Calculated properties

Crystal, System, Method, Remark, Solute segregation energy to the lowest-energy site from a substitutional site in bulk Ru (negative if bound) [eV]
hcp-Ru STGB (11-22)[1-100] with Ta solute, one solute atom per 0.95 nm², RPBE, the same calculation in r2SCAN missed its lab check, -0.33